Calculated properties

r2SCAN meta-GGA gives zinc at the Σ5 [001](210) symmetrical tilt grain boundary in fcc iridium (on Ir sites, solute coverage 6.05 atoms/nm²) a shortest Zn-Ir distance of 2.39 Å, a Bader charge of the Zn solute of 0.58 e and an expansion normal to the boundary, relative to the clean one of -0.16 Å.